Mo(110)-(2×1)-O (θ = 1/2, 3-fold hollow sites), surface Mo atom (bonded to 2 O and 10 Mo, and to O of the adsorbate; 1.1 Å below the adsorbate-free surface's top heavy atom) beside reacted Si(OEt)4 (split into C6H15O3Si (on Mo and O) and C2H5O (on Mo)), coverage 0.89 per nm²; r2SCAN+rVV10 (remark: other products may be lower); minimum Mo–O bond length: 2.03 Å; longest Mo–O bond length: 2.13 Å; min. Mo-Mo bond distance: 2.69 Å; length of the longest molybdenum–molybdenum bond: 3.24 Å; Mo(surface)-O(adsorbate) bond distance: 2.22 Å